gas-phase dissociative ionization e⁻ + Si(OH)3(OEt) → Si(OH)3 + OEt⁺ (rearranged) + 2 e⁻ / B2GP-PLYP-D3(BJ)//ωB97X-D3(BJ) (remark: not checked against measurements) / thermodynamic threshold energy at 0 K 11.57 eV
CH3N(CH3)CH2CH2NCH2* on Si-terminated CoSi2(111) / RPBE//rev-vdW-DF2 (remark: the same calculation in rev-vdW-DF2 missed its lab check) / binding energy to the surface (negative if bound) -0.36 eV / energy of formation from CH4(g), NH3(g) and H2(g) 6.84 eV
zinc-blende AlAs in F-43m, O on As's site next to Si on Al's site, charge +1, C3v symmetry, local vibrational mode: the highest of 5, 2-fold degenerate / PBEsol at r²SCAN's lattice / ω_harm (64-site cell, 1 k-point) 480 cm⁻¹
amorphous InGaZnO4 quenched at 270 K/ps, O atom (of a hydroxyl; neighbours Zn at 1.99 Å (which has 4 O), In at 2.17 Å (6 O), In at 2.45 Å (6 O); H at 1.006 Å; 1.01 Å from the defect) at interstitial H (charge -1; as a hydroxyl; nearest metals Ga at 2.5 Å, Zn at 2.6 Å, Zn at 2.7 Å, In at 2.7 Å and Zn at 2.8 Å) / LAK on r²SCAN geometries (remark: such values missed their lab check; a learned potential made the glass; it may ionize in a larger cell; metals trap two of the electrons, and in HSE06 such forms are almost never as stable as charge +1; includes a lasting rearrangement of the glass) / C_Q(¹⁷O) -4.07 MHz / electric field gradient asymmetry parameter 0.48
a-SiOₓ (x = 1.5, Si44O66 model), reaction Si-Si + NH3 → Si-NH2 + H-Si of one molecule with one Si-Si bond, for a typical Si–Si bond of 2.33 Å, with 3 O and 1 Si neighbors on the attacked atom and 1 O and 3 Si on the leaving atom, whose other bonds make angles of 104°, 108° and 114° with this bond / transition-state theory on r²SCAN+rVV10 (remark: not checked against measurements; the glass is a bond-switching model; other bonds change too; the highest of 2 saddles; includes the molecule's move from another atom, where it may react more easily; no tunnelling or back reaction) / log₁₀ A (pre-exponential factor A in s⁻¹, with zero-point correction, 25 °C) 15.7 / log₁₀ of the elementary-step rate constant in s⁻¹ once the molecule has reached the bond, at 400 °C -6.0 / log₁₀ A (pre-exponential factor A in s⁻¹, with zero-point correction, 400 °C) 14.1 / log₁₀ of the elementary-step rate constant in s⁻¹ once the molecule has reached the bond, at 900 °C 2.1 / log₁₀ A (pre-exponential factor A in s⁻¹, with zero-point correction, 900 °C) 13.7
the gas-phase reaction Rh(allyl)(chd) + H2 → RhH(chd) + propene, chd: 1,3-cyclohexadiene / PBE0-D3(BJ) (remark: not checked against measurements; a lower saddle may have been missed; oxidative addition wasn't searched) / Δ‡H (one step, 298 K, from separated reactants) 152.7 kJ/mol / S(TS) − ΣS(separated reactants) at 298 K and 1 bar, one step -112 J/(mol K)
AlMe3 adsorbed on β-Si3N4(0001) with 6.0 Cl and 6.0 NH per nm², adsorbed without dissociation, 0.67/nm² / HSE06-D3//r²SCAN+rVV10 (remark: not checked against measurements; at best metastable, as a reacted form is lower in r2SCAN+rVV10) / adsorption energy referenced to ½ (AlMe3)2 0.07 eV
OH-terminated amorphous SiO2 (4.1 OH nm⁻²), N atom (bonded to 2 C and Al, and to Si of the surface) of intact adsorbed Al(NMe2)3, adsorbate coverage of 0.69 per nm² / HSE06 ΔSCF on r²SCAN+rVV10 geometries (remark: not checked against measurements; one small patch, and a learned potential made the glass; the surface is metastable, as it has a lower form; at best metastable, as a reacted form is lower) / ΔEB(N 1s) relative to N bonded to 2 C and Al in Al(NMe2)3(g) 0.93 eV
Si-I, lattice vacancy neighboring a substitutional tellurium dopant, total magnetic moment 2 μB for q = 0 and 1 μB for q = -1 / HISS (remark: the spin is unsure; this method missed its lab check) / acceptor ionization energy (0/-) 1.27 eV / E_CBM - E(0/-) 0.14 eV
(2×2)-O_hcp/Ru(0001) at θ_O = 0.25, Br atom (bonded to Hf, and to Ru of the surface) of intact adsorbed HfBr4, adsorbate coverage of 0.99 per nm² / PBEsol ΔSCF on r²SCAN+rVV10 geometries (remark: not checked against measurements; partly dissociated, with a bond stretched by over 18%; a bond of the surface opens) / BE(Br 3d5/2) + Φ(adsorbate-free surface) − BE(Br 3d5/2, Br bonded to Hf in HfBr4 gas) -1.81 eV
aqueous-phase Ge–H bond breaking by the HF2⁻ ion in GeH(GeH3)(OH)-H (a molecular model of germanium), 3 additional explicit water molecules, 1 M etchant, direct pathway without adduct formation / LC-ωPBE-D3(BJ)/SMD//B3LYP-D4 (remark: this method missed its lab check) / complexation free energy at 25 °C (reactant complex minus separated reactants) 22.2 kJ/mol / ΔG(separated reactants → TS) at 25 °C for Ge–H rupture accompanied by Ge–F formation and H transfer 126.3 kJ/mol / product-complex free energy at 25 °C, referenced to the free reactants 2.9 kJ/mol
clean (101) surface of anatase TiO2 with 0.9 O nm⁻² exchanged for Cl at a ratio of 2 Cl per O, 1.16 nm² slab cell / r²SCAN+rVV10 / mean Bader charge before modification of surface Ti bonded to 1 Cl of the added atoms 2.31 e / post-modification mean Bader charge of surface Ti bound to 1 added Cl 2.30 e / initial mean bond distance to back-bonded O neighbors, intact bonds, for surface Ti that takes up 1 added Cl 1.950 Å / mean Ti–O back-bond length after modification, intact back bonds of surface Ti bonded to 1 added Cl 1.945 Å
reaction W(C6H6)2(g) + 5 SiH2I2(g) → WSi2(s) + 3 SiI2(g) + 6 C2H2(g) + 3 H2(g) + 4 HI(g) / optB88-vdW//rev-vdW-DF2 (remark: this method missed its lab check, putting depositions too far uphill) / electronic reaction energy ΔEr 16.92 eV / reaction Gibbs energy at 200 °C with all gaseous species at partial pressures of 1 bar 8.80 eV / reaction Gibbs energy at 300 °C with all gaseous species at partial pressures of 1 bar 7.29 eV / reaction Gibbs energy at 400 °C with all gaseous species at partial pressures of 1 bar 5.77 eV
dissociation of adsorbed CH3C(CH2)OH into adsorbed CH3C(CH)OH and H on Rh(211) / harmonic transition-state theory on r²SCAN+rVV10//rev-vdW-DF2 (remark: the same calculation in rev-vdW-DF2 missed its lab check on barriers; the slab's lower magnetic state isn't used) / log10 of the forward rate constant in s⁻¹ at 200 °C 9.5 / log10 of the forward rate constant in s⁻¹ at 300 °C 10.2 / log10 of the forward rate constant in s⁻¹ at 400 °C 10.7 / log10 of the reverse rate constant in s⁻¹ at 300 °C, per site at unit coverages 8.1 / log10 of the reactive sticking probability at 300 °C 0.0
Pca2₁ Hf0.5Zr0.5O2 with 12.5% Ga on cation sites, compensated by vacancies on 3.12% of O sites, 0 GPa, Hf14Zr14Ga4O62 quasirandom supercell, single configuration / r2SCAN (remark: not checked against measurements; the polar phase is strongly distorted) / mean optical dielectric constant 4.70
CN adsorbate layer on Si-terminated PtSi(011), indexed with b < a < c, slab cell with a surface area of 1.58 nm² / rev-vdW-DF2 (remark: the surface itself rearranges) / eΦ at an adsorbate coverage of 5.7 per nm² 7.70 eV / average net Bader charge on each adsorbate at 5.7 nm^-2 -0.77 e / eΦ at an adsorbate coverage of 6.3 per nm² 7.91 eV / average net Bader charge on each adsorbate at 6.3 nm^-2 -0.72 e